According to HSE06 on r²SCAN+rVV10 geometries, B1 MgO with 2 substitutional Be on the Mg sublattice per 16-formula-unit supercell (lowest arrangement found, stress-free) (remark: not checked against measurements) has an E − [0.875 E(rs-MgO) + 0.125 E(wz-BeO)] of 181.1 meV per formula unit.